First-principles data

Calculations on Zr4Se3S in I4mm, tetragonal with RPA@r2SCAN yield a ΔE_mix vs. P4/nmm ZrS and P4/nmm ZrSe of 22.18 meV per atom.
With SOGGA, we obtain for Zr2SeS in Imma (remark: doubtful) a ΔE_mix vs. P4/nmm ZrS and P4/nmm ZrSe of 28.39 meV per atom.
With PBEsol, we obtain for Zr4SeS3 in I4mm (remark: doubtful) a ΔE_mix vs. P4/nmm ZrS and P4/nmm ZrSe of 21.51 meV per atom.